non-crystalline InGaZnO4, Zn atom (bonded to 5 O; 3.69 Å from the defect) at an O vacancy holding two H (charge +2; as one H on metal and a hydroxyl; the missing O was bonded to 3 In and 1 Ga; nearest metals In at 2.1 Å, In at 2.2 Å, Ga at 2.3 Å, In at 2.4 Å and Ga at 3.4 Å) by r2SCAN (remark: such values missed their lab check; a learned potential made the glass) => quadrupole coupling C_Q of ⁶⁷Zn -22.6 MHz, field-gradient asymmetry η 0.67